Computed values

We ran DFT-r2SCAN on Sn3Se2Br2 (#12) and found that its ε∞ is 10.91.
We ran DFT-r2SCAN on Al2ScYC2O2 (#166) and found that its ε∞ is 8.28, its wavenumber of the softest optical phonon is 122 cm^-1, its maximum phonon frequency ω_max at Γ (with NAC) is 762 cm^-1, its greatest of the three principal refractive indices is 2.98 and its maximum principal value of the scandium Born effective charge tensor is 5.65 e.
When Fr2NaYF6 (Fm-3m) is calculated with DFT-HSE06, the ε∞ is 2.24, the lowest optical phonon frequency at Γ is 53 cm^-1 and the maximum phonon frequency ω_max at Γ (with NAC) is 450 cm^-1.
When Be2OsC6N6 (#1) is calculated with DFT-r2SCAN, the ε∞ is 3.59.
When HgBi2Se2Br4 (#14) is calculated with DFT-PBEsol, the ε∞ is 7.51, the lowest optical phonon frequency at Γ is -16 cm^-1 and the maximum phonon frequency ω_max at Γ (with NAC) is 241 cm^-1.
When Mg2PbF6 (#162) is calculated with DFT-r2SCAN, the ε∞ is 2.34.
We ran DFT-r2SCAN on TiPrO2N (#19) and found that its ε∞ is 7.27.
When ZrGeTe4 (#36) is calculated with DFT-r2SCAN, the ε∞ is 13.50.
When chalcopyrite CuGaS2 (I-42d) is calculated with DFT-r2SCAN, the ε∞ is 7.43, the lowest optical phonon frequency at Γ is 84 cm^-1 and the maximum phonon frequency ω_max at Γ (with NAC) is 389 cm^-1. Measurements on CuGaS2 (I-42d) find an electronic permittivity of 6.15 (chalcopyrite).
When orthorhombic Sr2Si is calculated with DFT-r2SCAN, the ε∞ is 12.44, the lowest optical phonon frequency at Γ is 61 cm^-1 and the maximum phonon frequency ω_max at Γ (with NAC) is 252 cm^-1.
When ordered Sn0.5Ge0.5Te (#8) is calculated with DFT-r2SCAN, the ε∞ is 39.42.
We ran DFT-r2SCAN on Cd2At2I2O12 (#4) and found that its ε∞ is 4.65.
We ran DFT-r2SCAN on NaTe (#63) and found that its ε∞ is 7.06.
We ran DFT-r2SCAN on InCs3F6 (#14) and found that its ε∞ is 2.19, its lowest optical phonon frequency at Γ is 32 cm^-1 and its maximum phonon frequency ω_max at Γ (with NAC) is 481 cm^-1.
We ran DFT-r2SCAN on SnHfS3 (#62) and found that its ε∞ is 7.34, its lowest optical phonon frequency at Γ is 25 cm^-1 and its maximum phonon frequency ω_max at Γ (with NAC) is 332 cm^-1.
We ran DFT-r2SCAN on LiAsF6 (#148) and found that its ε∞ is 1.99, its wavenumber of the softest optical phonon is 105 cm^-1, its maximum phonon frequency ω_max at Γ (with NAC) is 753 cm^-1 and its Li vibrational wavenumber (in phase with its own images) is 323 cm^-1.
We ran DFT-r2SCAN on NaRb2BN2 (#139) and found that its ε∞ is 3.14, its lowest optical phonon frequency at Γ is 38 cm^-1, its maximum phonon frequency ω_max at Γ (with NAC) is 1698 cm^-1 and its average frequency of the IR-active modes is 50 cm^-1.
We ran DFT-r2SCAN on Ba2MgF6 (Fm-3m) and found that its ε∞ is 2.41, its lowest optical phonon frequency at Γ is -48 cm^-1 and its maximum phonon frequency ω_max at Γ (with NAC) is 561 cm^-1.
We ran DFT-r2SCAN on HgCsSbSe3 (#36) and found that its ε∞ is 7.78.
When Ac2GeF2 (P-3m1) is calculated with DFT-r2SCAN, the ε∞ is 8.47, the lowest optical phonon frequency at Γ is 68 cm^-1, the maximum phonon frequency ω_max at Γ (with NAC) is 333 cm^-1, the lowest IR-active phonon frequency is 95 cm^-1 and the static birefringence is 2.33.
When LiInBr4 (I-4) is calculated with DFT-r2SCAN, the ε∞ is 3.18.
We ran DFT-r2SCAN on YTeI (#59) and found that its ε∞ is 5.86.
We ran DFT-r2SCAN on Al2ZnLi2O5 (#4) and found that its ε∞ is 2.91, its lowest optical phonon frequency at Γ is 127 cm^-1 and its maximum phonon frequency ω_max at Γ (with NAC) is 908 cm^-1.
We ran DFT-r2SCAN on BeAl2S4 (I-4) and found that its ε∞ is 4.70, its lowest optical phonon frequency at Γ is 170 cm^-1, its maximum phonon frequency ω_max at Γ (with NAC) is 591 cm^-1 and its average frequency of the IR-active modes is 348 cm^-1.